We ran LAK on r2SCAN geometries on rutile GeO2:Mo (P42/mnm) with Mo_Ge on 2.08% of Ge sites, 7.5×10²⁰ cm⁻³ (periodic dopants in charge state q = 0, undoped lattice parameters from r2SCAN, w/o SOC) (remark: not checked against measurements) and found that its calculated mean energy of the third-lowest majority-spin Mo d level in the gap (above the valence band edge) is 2.83 eV, its calculated bottom of the third-lowest majority-spin Mo d level in the gap (above the valence band edge) is 2.82 eV, its calculated top of the third-lowest majority-spin Mo d level in the gap (above the valence band edge) is 2.83 eV, its filling of the third-lowest majority-spin Mo d level in the gap is 0.0 % and its share on Mo of the third-lowest majority-spin Mo d level in the gap is 77 %.